We ran HSE on Sr2InBiO6 (strontium indium bismuth oxide) (C2/m, #12) and found that its mean electron mass is 0.35 electron masses.
We ran r²SCAN on GaB4P4Sb (I-4) and found that its mean electron mass is 0.31 electron masses.
When CsTlZrBr6 (cesium thallium zirconium bromide) (R3, #146) is calculated with r2SCAN+rVV10 (remark: doubtful), the mean electron mass is 1.58 electron masses.
We ran GGA-PBEsol on AlVO4 (C2/m) (remark: doubtful) and found that its mean electron mass is 2.16 electron masses.